otherwise H-terminated Si(110), band of the bend of SiH bonded to three Si (the higher in wavenumber of 2 such; one mode per cell) at the reacting site after the step Si2H6(g) → SiH3* + SiH3* (at two bonded surface atoms (bare Si and bare Ge)), 1.3 nm² cell; r2SCAN+rVV10 (remark: not checked against measurements; the product may have lower forms); infrared intensity I⊥ (per cell, field perpendicular to the surface plane) 0.0 km/mol
a-SiO2 (4.1 OH/nm²), band of the Si-O stretch of O bonded to Hf and Si (the lower in wavenumber of 2 such; one mode per cell) at the reacting site after the step (O)2Hf(NEtMe)2* + H2O → (O)2Hf(NEtMe)(OH)* + HNEtMe (earlier: Hf(NEtMe)4 binds at O-H and loses NEtMe as HNEtMe, then the grafted group loses NEtMe as HNEtMe to another O-H), 1.5 nm² cell; r2SCAN+rVV10 (remark: not checked against measurements; one small patch, and a learned potential made the glass; the product may have lower forms); infrared intensity I⊥ (per cell, field perpendicular to the surface plane) 12 km/mol
β-Si3N4(0001) with NH2 and NH coverages of 6.0 and 6.0 nm⁻², band of the scissor of NH2 bonded to Si (the lower in wavenumber of 2 such; one mode per cell) at the reacting site after the step N-H* + N-Hf(NH2)3* → (N)2Hf(NH2)2* + NH3 (earlier: HfCl4 binds at N-H and loses Cl as HCl, then NH3 replaces the grafted group's Cl with NH2, releasing HCl (three times)), 1.5 nm² cell; r2SCAN+rVV10 (remark: not checked against measurements; the product may have lower forms); infrared intensity I⊥ (per cell, field perpendicular to the surface plane) 19 km/mol